{"formula": "YScGaN3", "sg": "P3m1", "xc": "PET-OMAD-S (machine-learned potential)", "formation energy from the elements [eV per atom]": -1.31}